Calculations on an O atom (bonded to 1 In and 2 Ga; 3.30 Å from the defect) at an O vacancy holding one H (charge -1; as H on metal; the missing O was bonded to 1 Ga and 2 Zn; nearest metals Zn at 1.3 Å, Zn at 1.6 Å, Ga at 1.7 Å, In at 3.1 Å and Zn at 3.5 Å) in InGaZnO4 (amorphous, low density, 5.24 g/cm³) with HSE06 on r2SCAN geometries (remark: such values missed their lab check; a learned potential made the glass; metals trap two of the electrons, and in HSE06 such forms are almost never as stable as charge +1) yield a C_Q(¹⁷O) of 4.59 MHz.